According to HSE06 on r2SCAN geometries, an O atom (bonded to 3 In and 1 Zn; 3.62 Å from the defect) at interstitial H (charge +1; as a hydroxyl; nearest metals Zn at 2.4 Å, In at 2.6 Å, In at 2.7 Å, In at 2.8 Å and In at 3.4 Å) in amorphous In-Ga-Zn oxide (In:Ga:Zn = 3:1:1) (remark: such values missed their lab check; a learned potential made the glass) has a ¹⁷O QCC (C_Q) of -2.11 MHz.

At the r2SCAN meta-GGA level, an O atom (bonded to 3 Ga; 2.59 Å from the defect) at an O vacancy holding one H (charge -1; as H on metal; the missing O was bonded to 1 In and 3 Ga; nearest metals Ga at 1.8 Å, Ga at 2.0 Å, In at 2.5 Å, Ga at 2.5 Å and Ga at 3.1 Å) in amorphous multicomponent oxide with In, Ga and Zn cations in a mole ratio of 1:4:1 (remark: such values missed their lab check; a learned potential made the glass; metals trap two of the electrons, and in HSE06 such forms are almost never as stable as charge +1) shows a ¹⁷O QCC (C_Q) of 5.20 MHz and a quadrupolar asymmetry parameter η_Q of 0.20.

According to HSE06 on r2SCAN geometries, an O atom (bonded to 4 In; 3.82 Å from the defect) at interstitial H (charge -1; as a hydroxyl; nearest metals In at 2.5 Å, In at 2.7 Å, In at 2.8 Å, In at 2.9 Å and In at 2.9 Å) in a-In2O3 (remark: such values missed their lab check; a learned potential made the glass; it may ionize in a larger cell; metals trap two of the electrons, and in HSE06 such forms are almost never as stable as charge +1; includes a lasting rearrangement of the glass) has a ¹⁷O QCC (C_Q) of 1.36 MHz.

According to r2SCAN meta-GGA, an O atom (bonded to 2 In and 2 Zn; 3.08 Å from the defect) at two interstitial H from a split H2 (charge 0; as one H on metal and a hydroxyl; the metals nearest to either H are Zn at 1.7 Å, Zn at 1.8 Å, In at 2.7 Å, Zn at 2.7 Å and Zn at 2.7 Å) in amorphous multicomponent oxide with In, Ga and Zn cations in a mole ratio of 5:1:6 (remark: such values missed their lab check; a learned potential made the glass) has a ¹⁷O QCC (C_Q) of 3.94 MHz and a quadrupolar asymmetry parameter η_Q of 0.33.

At the r2SCAN meta-GGA level, an O atom (bonded to 3 In and 1 Ga at 2.13 to 2.28 Å) in amorphous In-Ga oxide (In:Ga = 2:1) (defect-free, quenched sample 6) (remark: such values missed their lab check; a learned potential made the glass) shows a ¹⁷O QCC (C_Q) of 1.65 MHz and a quadrupolar asymmetry parameter η_Q of 0.58.

At the LAK on r2SCAN geometries level, an O atom (bonded to 2 Ga and 1 Zn; 2.78 Å from the defect) at an O vacancy holding one H (charge -1; as H on metal; the missing O was bonded to 2 Ga and 1 Zn; nearest metals Ga at 1.8 Å, Ga at 1.8 Å, Zn at 2.4 Å, Zn at 3.0 Å and Zn at 3.3 Å) in a-Ga-Zn-O (cation ratio Ga:Zn = 1:1) (remark: such values missed their lab check; a learned potential made the glass; metals trap two of the electrons) shows a ¹⁷O QCC (C_Q) of 5.07 MHz.

At the r2SCAN meta-GGA level, an O atom (bonded to 2 In and 1 Ga; 3.34 Å from the defect) (the lower in coupling of 2 such) at an O vacancy with one H 3.4 Å away (charge -1; as H on metal; the missing O was bonded to 3 In and 1 Ga; the metals nearest to the vacant site are In at 1.5 Å, In at 2.0 Å, Ga at 2.2 Å, In at 3.3 Å and Ga at 3.6 Å) in a-In-Ga-O (cation ratio In:Ga = 1:1) (remark: such values missed their lab check; a learned potential made the glass; metals trap two of the electrons, and in HSE06 such forms are almost never as stable as charge +1) shows a ¹⁷O QCC (C_Q) of -4.45 MHz and a quadrupolar asymmetry parameter η_Q of 0.61.

At the HSE06 on r2SCAN geometries level, an O atom (bonded to 3 Ga at 1.89 to 1.97 Å) in a-Ga-Zn-O (cation ratio Ga:Zn = 5:1) (quenched structure 5, no defects) (remark: such values missed their lab check; a learned potential made the glass) shows a ¹⁷O QCC (C_Q) of 5.78 MHz.

According to r2SCAN meta-GGA, an O atom (bonded to 2 In and 1 Ga; 3.84 Å from the defect) at interstitial H (charge -1; as H on metal; nearest metals In at 1.8 Å, Ga at 2.5 Å, Ga at 2.7 Å, Ga at 2.9 Å and Ga at 3.0 Å) in amorphous In-Ga oxide (In:Ga = 1:5) (remark: such values missed their lab check; a learned potential made the glass; usually not the lowest form at this charge) has a ¹⁷O QCC (C_Q) of 5.20 MHz and a quadrupolar asymmetry parameter η_Q of 0.37.

According to LAK on r2SCAN geometries, an O atom (of a hydroxyl; neighbours Ga at 1.87 Å (which has 4 O), Zn at 2.10 Å (4 O), Zn at 2.25 Å (4 O); H at 0.986 Å; 0.99 Å from the defect) at interstitial H (charge -1; as a hydroxyl; nearest metals Ga at 2.4 Å, Ga at 2.6 Å, Ga at 2.6 Å, Zn at 2.7 Å and Zn at 2.8 Å) in amorphous In-Ga-Zn oxide (In:Ga:Zn = 1:1:4) (remark: such values missed their lab check; a learned potential made the glass; it may ionize in a larger cell; metals trap two of the electrons, and in HSE06 such forms are almost never as stable as charge +1; includes a lasting rearrangement of the glass) has a ¹⁷O QCC (C_Q) of 5.34 MHz and a quadrupolar asymmetry parameter η_Q of 0.89.

According to HSE06 on r2SCAN geometries, an O atom (bonded to 2 In and 1 Ga at 1.95 to 2.04 Å) in amorphous In-Ga-Zn oxide (In:Ga:Zn = 2:3:1) (defect-free, quenched sample 4) (remark: such values missed their lab check; a learned potential made the glass) has a ¹⁷O QCC (C_Q) of 2.86 MHz.

According to HSE06 on r2SCAN geometries, an O atom (bonded to 2 In and 2 Zn; 2.52 Å from the defect) at interstitial H (charge -1; as H on metal; nearest metals Zn at 1.8 Å, Zn at 1.8 Å, Zn at 2.5 Å, Zn at 2.7 Å and In at 3.0 Å) in amorphous multicomponent oxide with In, Ga and Zn cations in a mole ratio of 1:1:2 (remark: such values missed their lab check; a learned potential made the glass; usually not the lowest form at this charge) has a ¹⁷O QCC (C_Q) of 1.86 MHz.

At the LAK on r2SCAN geometries level, an O atom (bonded to 2 In and 1 Ga; 3.07 Å from the defect) at interstitial H (charge -1; as a hydroxyl; nearest metals Ga at 2.6 Å, Ga at 2.7 Å, In at 2.9 Å, Ga at 3.0 Å and Ga at 3.4 Å) in a-InGaZnO4 (remark: such values missed their lab check; a learned potential made the glass; metals trap two of the electrons, and in HSE06 such forms are almost never as stable as charge +1; includes a lasting rearrangement of the glass) shows a ¹⁷O QCC (C_Q) of 4.75 MHz.

At the r2SCAN meta-GGA level, an O atom (bonded to 2 Ga and 1 Zn; to 3 Ga and 1 Zn without the defect; 3.01 Å from the defect) at interstitial H (charge +1; as a hydroxyl; nearest metals Zn at 2.4 Å, Zn at 2.5 Å, Ga at 2.6 Å, Zn at 2.7 Å and Ga at 3.0 Å) in amorphous Ga-Zn oxide (Ga:Zn = 2:1) (remark: such values missed their lab check; a learned potential made the glass; includes a lasting rearrangement of the glass) shows a ¹⁷O QCC (C_Q) of -4.03 MHz and a quadrupolar asymmetry parameter η_Q of 0.72.

At the HSE06 on r2SCAN geometries level, an O atom (bonded to 2 Ga and 1 Zn; 3.24 Å from the defect) at an O vacancy with one H 3.5 Å away (charge -1; as H on metal; the missing O was bonded to 1 In and 2 Ga; the metals nearest to the vacant site are In at 1.5 Å, Ga at 1.7 Å, In at 2.6 Å, Ga at 2.9 Å and Ga at 3.2 Å) in amorphous multicomponent oxide with In, Ga and Zn cations in a mole ratio of 1:2:1 (remark: such values missed their lab check; a learned potential made the glass; metals trap two of the electrons, and in HSE06 such forms are almost never as stable as charge +1) shows a ¹⁷O QCC (C_Q) of 4.02 MHz.

According to LAK on r2SCAN geometries, an O atom (bonded to 2 In and 1 Ga; 2.96 Å from the defect) at interstitial H (charge -1; as H on metal; nearest metals Zn at 1.8 Å, In at 1.8 Å, Zn at 3.2 Å, Ga at 3.4 Å and Ga at 3.7 Å) in amorphous multicomponent oxide with In, Ga and Zn cations in a mole ratio of 4:1:1 (remark: such values missed their lab check; a learned potential made the glass; usually not the lowest form at this charge; includes a lasting rearrangement of the glass) has a ¹⁷O QCC (C_Q) of 5.52 MHz.

According to r2SCAN meta-GGA, an O atom (bonded to 1 In and 2 Ga at 1.84 to 2.22 Å) in a-In-Ga-O (cation ratio In:Ga = 1:2) (quenched structure 6, no defects) (remark: such values missed their lab check; a learned potential made the glass) has a ¹⁷O QCC (C_Q) of 4.66 MHz and a quadrupolar asymmetry parameter η_Q of 0.74.

According to r2SCAN meta-GGA, an O atom (bonded to 1 In and 3 Zn; 2.49 Å from the defect) at an O vacancy holding two H (charge 0; as two H on metals; the missing O was bonded to 3 In and 1 Zn; nearest metals In at 2.0 Å, Zn at 2.3 Å, In at 2.5 Å, In at 2.5 Å and Zn at 2.6 Å) in amorphous multicomponent oxide with In, Ga and Zn cations in a mole ratio of 2:1:3 (remark: such values missed their lab check; a learned potential made the glass) has a ¹⁷O QCC (C_Q) of -2.98 MHz and a quadrupolar asymmetry parameter η_Q of 0.70.

According to HSE06 on r2SCAN geometries, an O atom (bonded to 2 In and 1 Zn at 1.95 to 2.07 Å) in amorphous multicomponent oxide with In, Ga and Zn cations in a mole ratio of 2:1:2 (quenched structure 7, no defects) (remark: such values missed their lab check; a learned potential made the glass; the sign means little, as η is near 1) has a ¹⁷O QCC (C_Q) of -5.36 MHz.

At the r2SCAN meta-GGA level, an O atom (neighbours Ga at 1.90 Å (which has 4 O), Zn at 1.97 Å (4 O), Zn at 1.98 Å (4 O), Zn at 2.06 Å (3 O); 2.71 Å from the defect) at an O vacancy holding one H (charge +1; as H on metal; the missing O was bonded to 4 Zn; nearest metals Zn at 2.0 Å, Zn at 2.0 Å, Zn at 2.9 Å, Zn at 2.9 Å and Zn at 3.3 Å) in amorphous multicomponent oxide with In, Ga and Zn cations in a mole ratio of 1:3:6 (remark: such values missed their lab check; a learned potential made the glass) shows a ¹⁷O QCC (C_Q) of -2.75 MHz and a quadrupolar asymmetry parameter η_Q of 0.75.

At the HSE06 on r2SCAN geometries level, an O atom (bonded to 3 Ga at 1.86 to 1.90 Å) (the 3rd highest in coupling of 4 such) in a-Ga2O3 (quenched structure 7, no defects) (remark: such values missed their lab check; a learned potential made the glass) shows a ¹⁷O QCC (C_Q) of 6.02 MHz.

At the HSE06 on r2SCAN geometries level, an O atom (bonded to 1 In and 3 Zn; 3.88 Å from the defect) at an O vacancy with one H 3.6 Å away (charge -1; as H on metal; the missing O was bonded to 1 In and 3 Zn; the metals nearest to the vacant site are In at 2.0 Å, Zn at 2.1 Å, In at 2.4 Å, In at 2.6 Å and Zn at 3.1 Å) in amorphous In-Zn oxide (In:Zn = 1:1) (remark: such values missed their lab check; a learned potential made the glass; it may ionize in a larger cell; metals trap two of the electrons, and in HSE06 such forms are almost never as stable as charge +1) shows a ¹⁷O QCC (C_Q) of 1.67 MHz.

According to HSE06 on r2SCAN geometries, an O atom (bonded to 2 In and 1 Zn; 3.75 Å from the defect) at interstitial H (charge -1; as a hydroxyl; nearest metals Zn at 2.4 Å, Zn at 2.7 Å, Zn at 2.7 Å, In at 2.8 Å and In at 2.9 Å) in a-In-Zn-O (cation ratio In:Zn = 2:1) (remark: such values missed their lab check; a learned potential made the glass; it may ionize in a larger cell; metals trap two of the electrons, and in HSE06 such forms are almost never as stable as charge +1; includes a lasting rearrangement of the glass) has a ¹⁷O QCC (C_Q) of 5.41 MHz.

At the r2SCAN meta-GGA level, an O atom (bonded to 1 In and 3 Zn; 2.72 Å from the defect) at interstitial H (charge +1; as a hydroxyl; nearest metals Zn at 2.4 Å, Zn at 2.4 Å, Zn at 2.5 Å, Zn at 2.6 Å and In at 2.6 Å) in a-In-Zn-O (cation ratio In:Zn = 1:2) (remark: such values missed their lab check; a learned potential made the glass) shows a ¹⁷O QCC (C_Q) of -1.86 MHz and a quadrupolar asymmetry parameter η_Q of 0.19.

According to HSE06 on r2SCAN geometries, an O atom (bonded to 2 Ga and 2 Zn at 1.84 to 2.30 Å) in a-Ga-Zn-O (cation ratio Ga:Zn = 1:2) (quenched structure 6, no defects) (remark: such values missed their lab check; a learned potential made the glass) has a ¹⁷O QCC (C_Q) of 3.12 MHz.

At the HSE06 on r2SCAN geometries level, an O atom (bonded to 2 Ga and 1 Zn; 3.81 Å from the defect) at interstitial H (charge -1; as a hydroxyl; nearest metals Zn at 2.6 Å, Zn at 2.7 Å, Ga at 2.7 Å, In at 2.8 Å and Ga at 2.9 Å) in amorphous multicomponent oxide with In, Ga and Zn cations in a mole ratio of 1:3:2 (remark: such values missed their lab check; a learned potential made the glass; metals trap two of the electrons, and in HSE06 such forms are almost never as stable as charge +1; the sign means little, as η is near 1) shows a ¹⁷O QCC (C_Q) of 5.41 MHz.

At the HSE06 on r2SCAN geometries level, an O atom (bonded to 4 Zn; 3.87 Å from the defect) at interstitial H (charge +1; as a hydroxyl; nearest metals Zn at 2.4 Å, Ga at 2.5 Å, Zn at 2.6 Å, Ga at 2.6 Å and Zn at 2.8 Å) in amorphous Ga-Zn oxide (Ga:Zn = 1:5) (remark: such values missed their lab check; a learned potential made the glass) shows a ¹⁷O QCC (C_Q) of 4.37 MHz.

At the HSE06 on r2SCAN geometries level, an O atom (bonded to 3 In; 2.81 Å from the defect) at interstitial H (charge -1; as H on metal; nearest metals In at 1.9 Å, In at 2.0 Å, In at 2.8 Å, Zn at 3.0 Å and In at 3.2 Å) in a-In-Zn-O (cation ratio In:Zn = 5:1) (remark: such values missed their lab check; a learned potential made the glass; usually not the lowest form at this charge; includes a lasting rearrangement of the glass) shows a ¹⁷O QCC (C_Q) of 5.73 MHz.

According to HSE06 on r2SCAN geometries, an O atom (bonded to 1 In and 3 Zn at 1.91 to 2.23 Å) in a-In-Zn-O (cation ratio In:Zn = 1:5) (quenched structure 4, no defects) (remark: such values missed their lab check; a learned potential made the glass) has a ¹⁷O QCC (C_Q) of 2.70 MHz.